DFT results

Calculations on α-mercuric sulfide (P = 2 GPa) with DD-r²SCANH yield a calculated direct band gap of 2.164 eV. Experimentally, HgS (P3121) at ambient pressure has a band gap of 2.1 eV (red form).